First-principles data

formula, space group, case, theory, result
KPdCrF6, F-43m, transition: Curie, "r2SCAN+U fit to orders, Monte Carlo", Curie temperature TC by total-energy mapping 159 K
Hf2CuSb3, P-4m2, -, r²SCAN, magnetic moment per atom 0.00 μB/atom